Calculated properties

## C18H10Cl2O2Se2 (space group P21/c)
rVV10 results
volume per atom: 11.3 Å³/atom

## WSn₃S₂Se₆ (space group P2/m, No. 10)
rev-vdW-DF2 results
E_form: -0.33 eV atom⁻¹

## KAlSe₂ (space group I-42d, No. 122), external pressure of 2 GPa
HSE06 results
lattice parameter a: 7.158 Å
cell parameter along the c axis: 8.424 Å
mass density: 3.447 g/cm3
mean nearest-neighbor separation: 2.579 Å
shortest K nearest-neighbour distance: 3.196 Å
maximum first-shell K–neighbour separation r_max: 3.196 Å

## Mo5CoPd3Pt (space group Pmm2)
vdW-DF2 results
electronic density of states near the Fermi level (within about 0.2 eV): 0.955 states/eV per atom
spin polarization near the Fermi level: 3.40 %
maximum site-projected spin moment: 0.644 μB

## Ta₂Nb₂MoP₅ (space group P-6m2, No. 187), ε_[11-20] = -1.5%, uniaxial
r²SCAN results
volume per atom: 15.5 Å³/atom

## Ag₅Se₂Cl (space group C2/m, No. 12)
HSE06 results
lattice parameter a: 7.031 Å
b: 7.158 Å
cell parameter along the c axis: 8.033 Å
mass density: 6.700 g/cm3
mean nearest-neighbor separation: 2.619 Å
∠(a, c) of the conventional cell: 116.1 °

## Pd₃Mg₇ (space group Im-3m, No. 229)
PET-OMat-S (machine-learned potential) results
incompressibility: 58 GPa

## C₇H₈S (space group P2₁, No. 4)
r2SCAN+D3(BJ) results
me*: 1.42 m_e